First-principles data

Q: What does GGA-PBEsol give for SnGe7 (R3)?
A: The density of states within about 0.2 eV of the Fermi level is 0.256 states/eV per atom.